orthorhombic YPd (Pnma) was studied in r²SCAN, where its volume per atom equals 22 Å^3/atom. Within r²SCAN, trigonal NaZr6Co4As7 (P3m1) is found to have a volume per atom of 19 Å^3/atom.